{"compound": "Mg2Zn3O5", "space_group": "Cm, no. 8", "system": "(001) in-plane biaxial strain of -1.5%", "method": "r²SCAN", "remark": "doubtful", "hole eff. mass (directional harmonic avg.) [m_e]": 0.845}
{"compound": "LaScAl2O6", "space_group": "P4/mmm, no. 123", "method": "LDA", "hole eff. mass (directional harmonic avg.) [m_e]": 0.819, "GH [GPa]": 135.0, "isotropic Young's modulus in the Voigt–Reuss–Hill (VRH) scheme [GPa]": 337.5, "C11 [GPa]": 393.4, "C12 [GPa]": 157.3}
{"compound": "Sc2InGaO6", "space_group": "Cm", "system": "+2.4% biaxial strain in the (001) plane", "method": "GGA-PBEsol", "remark": "doubtful", "hole eff. mass (directional harmonic avg.) [m_e]": 2.250}
{"compound": "In3GaP4", "space_group": "Pmm2, no. 25", "method": "PBE+D3(BJ)", "hole eff. mass (directional harmonic avg.) [m_e]": 0.153}
{"compound": "Al2CS", "space_group": "R3m", "system": "-3.6% biaxial strain in the (0001) plane", "method": "GGA-PBEsol", "remark": "doubtful", "hole eff. mass (directional harmonic avg.) [m_e]": 0.521}
{"compound": "Ca2TiSnO6", "space_group": "P4/mmm", "method": "mBJ", "hole eff. mass (directional harmonic avg.) [m_e]": 1.422}
{"compound": "BPO4", "space_group": "I222, no. 23", "system": "ε_[100] = +3%, uniaxial", "method": "PBE+D3(BJ)", "hole eff. mass (directional harmonic avg.) [m_e]": 3.323, "E_strained − E_unstrained [meV per atom]": 12.62, "uniaxial stress (tension positive) [GPa]": 12.68}
{"compound": "W4S5Se3", "space_group": "P3m1, no. 156", "method": "GFN1-xTB (tight binding)", "hole eff. mass (directional harmonic avg.) [m_e]": 0.775}
{"compound": "Sr2HfTiO6", "space_group": "Pmm2, no. 25", "method": "r²SCAN", "remark": "doubtful", "hole eff. mass (directional harmonic avg.) [m_e]": 1.337}
{"compound": "Ba3ZnTa2O9", "space_group": "P-3m1", "method": "WC", "hole eff. mass (directional harmonic avg.) [m_e]": 1.229}
{"compound": "LuYO3", "space_group": "P3m1", "method": "LDA", "hole eff. mass (directional harmonic avg.) [m_e]": 0.805, "GH [GPa]": 57.89, "isotropic Young's modulus in the Voigt–Reuss–Hill (VRH) scheme [GPa]": 156.2, "C11 [GPa]": 293.0, "C12 [GPa]": 173.7}
{"compound": "LiInPI", "space_group": "R3m, no. 160", "method": "PBE+D3(BJ)", "remark": "doubtful", "hole eff. mass (directional harmonic avg.) [m_e]": 0.388}